{"formula": "an isolated pair of neutral O and Sn atoms", "case": "lowest electronic state found, positive if the Sn end is positive", "xc": "scalar-relativistic r²SCAN", "dipole moment (1.1 Å apart) [D]": -1.62, "dipole moment (1.2 Å apart) [D]": -0.20, "dipole moment (1.3 Å apart) [D]": 0.82, "dipole moment (1.4 Å apart) [D]": 1.63, "dipole moment (1.5 Å apart) [D]": 2.30, "dipole moment (1.6 Å apart) [D]": 2.89}
{"formula": "gaseous Zr(cyclo[NSiH2NHSiH2])(N(CH3)2)3", "xc": "ωB97X-D3(BJ)", "dipole moment [D]": 0.96}
{"formula": "As–Rb pair (neutral atoms, isolated)", "case": "most stable electronic state found, plus sign indicates excess positive charge on the Rb side", "xc": "scalar-relativistic r²SCAN", "dipole moment (0.7 Å apart) [D]": 3.04, "dipole moment (0.8 Å apart) [D]": 3.39, "dipole moment (0.9 Å apart) [D]": 3.70, "dipole moment (1 Å apart) [D]": 3.96, "dipole moment (1.1 Å apart) [D]": 4.22, "dipole moment (1.2 Å apart) [D]": 4.49}
{"formula": "gaseous TiCl3(OiPr)", "xc": "PBE0-D3(BJ)", "dipole moment [D]": 4.15, "HOMO energy [eV]": -8.95, "calculated HOMO-LUMO gap [eV]": 6.14, "zero-point energy [kJ/mol]": 269.6, "standard entropy at 298 K [J/(mol K)]": 458, "harmonic wavenumber of the strongest infrared band [cm-1]": 1165}
{"formula": "gaseous Rh(C2H4)(acac)", "case": "acac: acetylacetonate", "xc": "ωB97X-D3(BJ)", "dipole moment [D]": 1.58}
{"formula": "gaseous IrH(CO)4", "xc": "ωB97X-D3(BJ)", "dipole moment [D]": 0.79}
{"formula": "gaseous BaCl2", "xc": "PBE0-D3(BJ)", "dipole moment [D]": 6.98, "HOMO energy [eV]": -7.61, "calculated HOMO-LUMO gap [eV]": 5.78, "zero-point energy [kJ/mol]": 3.5, "standard entropy at 298 K [J/(mol K)]": 315, "harmonic wavenumber of the strongest infrared band [cm-1]": 272}
{"formula": "gaseous Hf(NEtMe)(OMe)3", "xc": "PBE0-D3(BJ)", "dipole moment [D]": 0.39, "HOMO energy [eV]": -5.86, "calculated HOMO-LUMO gap [eV]": 5.61, "zero-point energy [kJ/mol]": 612.9, "standard entropy at 298 K [J/(mol K)]": 604, "harmonic wavenumber of the strongest infrared band [cm-1]": 1224}
{"formula": "gaseous Co(NH2NH)(CO)3", "xc": "ωB97X-D3(BJ)", "dipole moment [D]": 3.96}
{"formula": "Li–Ca pair (neutral atoms, isolated)", "case": "most stable electronic state found, plus sign indicates excess positive charge on the Ca side", "xc": "scalar-relativistic r²SCAN", "dipole moment (2.2 Å apart) [D]": -0.06, "dipole moment (2.4 Å apart) [D]": -0.09, "dipole moment (2.6 Å apart) [D]": -0.77, "dipole moment (2.8 Å apart) [D]": -0.85, "dipole moment (3 Å apart) [D]": -0.89}
{"formula": "gaseous SnCp2", "case": "name: bis(cyclopentadienyl)tin", "xc": "ωB97M-V without VV10//ωB97X-D3(BJ)", "dipole moment [D]": 0.36}
{"formula": "gaseous [Al(SiMe3)3]2", "xc": "PBE0-D3(BJ)", "dipole moment [D]": 0.01, "HOMO energy [eV]": -5.84, "calculated HOMO-LUMO gap [eV]": 4.47, "zero-point energy [kJ/mol]": 1769.7, "standard entropy at 298 K [J/(mol K)]": 1132, "harmonic wavenumber of the strongest infrared band [cm-1]": 853}
{"formula": "gaseous Ni(CO)3(thf)", "case": "thf: tetrahydrofuran", "xc": "PBE0-D3(BJ)", "dipole moment [D]": 4.76, "HOMO energy [eV]": -6.61, "calculated HOMO-LUMO gap [eV]": 5.17, "zero-point energy [kJ/mol]": 374.6, "standard entropy at 298 K [J/(mol K)]": 504, "harmonic wavenumber of the strongest infrared band [cm-1]": 2100}
{"formula": "gaseous Ni(dmamp)", "case": "name: (1-dimethylamino-2-methyl-2-propoxo)nickel", "xc": "ωB97M-V without VV10//ωB97X-D3(BJ)", "dipole moment [D]": 5.02}
{"formula": "gaseous Zr(O)H", "case": "name: hydridooxozirconium", "xc": "ωB97M-V without VV10//ωB97X-D3(BJ)", "dipole moment [D]": 5.04}
{"formula": "an isolated pair of neutral S and Fe atoms", "case": "lowest electronic state found, positive if the Fe end is positive", "xc": "scalar-relativistic r²SCAN", "dipole moment (1.1 Å apart) [D]": 0.72, "dipole moment (1.2 Å apart) [D]": 1.22, "dipole moment (1.3 Å apart) [D]": 1.59, "dipole moment (1.4 Å apart) [D]": 2.01, "dipole moment (1.5 Å apart) [D]": 2.45, "dipole moment (1.6 Å apart) [D]": 2.92}